Simulation summary

Bi₂Rb₂O₅ (Pbam); r²SCAN, for the best-conducting or the mean polarisation (remark: above a zero of ε1 at 2.07 eV that is too damped to count); first plasmon energy E_p (best-conducting or mean polarisation): 19.74 eV
PdMnAs (P6̄2m); r²SCAN, from the Fermi surface; mean intraband plasma frequency: 3.37 eV
NaCoBeH6 (P3m1); DFT-r2SCAN; static dielectric constant κ: 5.8
LiSbTe2 (R-3m); HSE06+D3; static dielectric constant κ: 177.0